Simulation summary

compound; symmetry; case; theory; remark; result; measured
In3AlN4; P3m1; -; GFN1-xTB (tight binding); -; V/N 16 A^3/atom; -
Al2SeS; P-6m2; (0001) biaxial strain, ε = +1.6%; PBE+D3(BJ); -; ε_⊥ (normal to the (0001) plane) -0.853 %; -
Nb2PtPdSi2; Pmn2_1; (001) biaxial strain, ε = +1%; DFT (PBEsol); -; "maximum first-shell Nb–neighbour separation r_max 3.465 Å; ε_⊥ (normal to the (001) plane) -0.841 %"; -
NbW6; C2/m; (001) biaxial strain, ε = +2%; DFT (PBE); -; "N(E) within ~0.2 eV of E_F 0.381 states/eV per atom; E_strain 18.61 meV per atom; direction-averaged in-plane stress σ_ip (positive for tension) 9.144 GPa"; -
Pt3In3Sn2; Pmm2; +0.5% biaxial strain in the (100) plane; DFT (PBE); doubtful: the k-mesh, or the interpolation on it, may be too coarse; "cell length a 3.012 Å; cell parameter along the b axis 8.668 Å; unit cell dimension c 7.124 Å; mass density 10.42 g/cc; average nearest-neighbor distance 2.798 Å; min. In–1NN distance 2.781 Å"; -
Sc3AlN4; P4/mmm; -; SevenNet-0 (machine-learned potential); -; V/N 11 A^3/atom; -
HfZrN2; P4/mmm; at a pressure of 6 GPa; DFT (PBEsol); -; calculated energy gap 0.0 eV; -
YGa5N6; P-3m1; -; revTPSS; -; calculated direct band gap 0.899 eV; -
Mn2NiCu; R3m; +1.2% shear, axes [0001] and [11-20]; MACE-MPA-0 (machine-learned potential); -; "E_strain 0.300 meV per atom; tangential stress 0.707 GPa"; -
2H-SiC; P63mc; +1.5% biaxial strain in the (0001) plane, other dimensions held; HSE06@PBE; -; calculated direct band gap 4.878 eV; unstrained SiC (cubic, F-43m): smallest direct gap = 6.0 eV (300 K)
Al3NPSb; Cm; under uniaxial strain of +0.5% in the [100] direction; DFT (PBEsol); -; "N(E) within ~0.2 eV of E_F 0.179 states/eV per atom; E_strain 0.200 meV per atom; σ (uniaxial, tension positive) 0.691 GPa"; -
PCoO3; P4mm; at a pressure of 5 GPa; PBE+rVV10L+U; -; N(E) within ~0.2 eV of E_F 0.067 states/eV per atom; -